Calculated properties

Si(110) slab with H atoms on the remaining surface sites, band of the scissor of SiH2 bonded to C and Si (one mode per cell) at the reacting site before the step SiH2CH3* → SiH* + CH4(g) (at two bonded surface atoms (Si-SiH2CH3 and Si-H)), slab model with a cell area of 1.3 nm² by r2SCAN+rVV10 (remark: not checked against measurements; this method's intensities are noisy on Si and Ge, and weak ones by twofold or more) -> infrared intensity (per cell, field normal to the surface) 0.0 km/mol
α-cristobalite SiO2(101) with 4.9 single silanols per nm², band of the antisymmetric Hf-Cl stretch of Cl bonded to Hf (one mode per cell) at the reacting site before the step O-HfCl3* + NH3 → O-HfCl2(NH2)* + HCl (earlier: HfCl4 binds at O-H and loses Cl as HCl), 1.6 nm² cell by PBEsol (remark: not checked against measurements; less sure, as it couples to atoms that were held) -> infrared intensity (per cell, field normal to the surface) 5.1 km/mol